HSE06 on r2SCAN geometries run on amorphous In-Ga-Zn-O (In:Ga:Zn = 2:3:1), O atom (bonded to 2 Ga and 1 Zn; 2.71 Å from the defect) at an O vacancy (charge 0; the missing O was bonded to 2 Ga and 1 Zn; nearest metals Ga at 0.9 Å, Ga at 2.0 Å, Zn at 2.2 Å, Zn at 2.9 Å and Ga at 3.2 Å) (remark: such values missed their lab check; a learned potential made the glass; includes a lasting rearrangement of the glass) finished: ¹⁷O QCC (C_Q) = 4.87 MHz
LAK on r2SCAN geometries run on amorphous In-Ga mixed oxide with a molar In-to-Ga ratio of 1:5, O atom (bonded to 3 Ga at 1.81 to 1.91 Å), pristine structure from quench run 5 (remark: such values missed their lab check; a learned potential made the glass) finished: ¹⁷O QCC (C_Q) = 5.31 MHz
HSE06 on r2SCAN geometries run on amorphous InGaZnO4, O atom (bonded to 1 In and 2 Ga; 2.96 Å from the defect) at an O vacancy holding one H (charge -1; as H on metal; the missing O was bonded to 1 In, 2 Ga and 1 Zn; nearest metals Zn at 1.9 Å, Ga at 1.9 Å, In at 2.5 Å, Ga at 2.9 Å and Ga at 3.1 Å) (remark: such values missed their lab check; a learned potential made the glass; it may ionize in a larger cell; metals trap two of the electrons, and in HSE06 such forms are almost never as stable as charge +1; includes a lasting rearrangement of the glass) finished: ¹⁷O QCC (C_Q) = 5.78 MHz
r2SCAN meta-GGA run on amorphous In-Ga-Zn-O (In:Ga:Zn = 3:2:1), O atom (bonded to 2 In, 1 Ga and 1 Zn; 2.73 Å from the defect) at interstitial H (charge -1; as H on metal; nearest metals Zn at 1.8 Å, In at 1.9 Å, Ga at 2.6 Å, Ga at 3.0 Å and In at 3.0 Å) (remark: such values missed their lab check; a learned potential made the glass; usually not the lowest form at this charge) finished: ¹⁷O QCC (C_Q) = 2.73 MHz, EFG asymmetry parameter η = 0.48
LAK on r2SCAN geometries run on amorphous Ga-Zn mixed oxide with a molar Ga-to-Zn ratio of 1:1, O atom (bonded to 1 Ga and 3 Zn at 1.83 to 2.31 Å), pristine structure from quench run 3 (remark: such values missed their lab check; a learned potential made the glass) finished: ¹⁷O QCC (C_Q) = -3.59 MHz
r2SCAN meta-GGA run on amorphous In-Ga mixed oxide with a molar In-to-Ga ratio of 1:1, O atom (bonded to 2 In and 2 Ga; to 1 In and 2 Ga without the defect; 3.36 Å from the defect) at an O vacancy (charge +2; the missing O was bonded to 2 In and 1 Ga; nearest metals In at 2.1 Å, In at 2.7 Å, Ga at 3.0 Å, Ga at 3.0 Å and Ga at 3.2 Å) (remark: such values missed their lab check; a learned potential made the glass; includes a lasting rearrangement of the glass; the sign means little, as η is near 1) finished: ¹⁷O QCC (C_Q) = 2.65 MHz, EFG asymmetry parameter η = 0.96
HSE06 on r2SCAN geometries run on amorphous In-Ga oxide (In:Ga = 1:2), O atom (bonded to 2 In and 1 Ga; 2.48 Å from the defect) at interstitial H (charge -1; as H on metal; nearest metals Ga at 1.6 Å, In at 1.9 Å, Ga at 2.9 Å, Ga at 3.3 Å and In at 3.6 Å) (remark: such values missed their lab check; a learned potential made the glass; usually not the lowest form at this charge) finished: ¹⁷O QCC (C_Q) = 6.24 MHz